Computed values

Q: What does GGA-PBEsol give for hexagonal LaPt₄Pd in P6̄m2, No. 187?
A: The C33 is 346.6 GPa, the C44 is 77.49 GPa, the Drude plasma energy ħω_p averaged over directions is 4.539 eV, the ab-plane unscreened plasma frequency is 4.077 eV, the ħω_p,c is 5.344 eV and the ⟨ρλ⟩ (orientational average) is 11.81 10⁻¹⁶ Ω m².